DFT results

crystal; method; volume expansion per unit boundary area [Å]; grain boundary specific resistivity [fΩ m²]
Ru (11-23) grain boundary (structure 2) with C at interstitial site 1; DFT (r2SCAN); 0.408; 0.675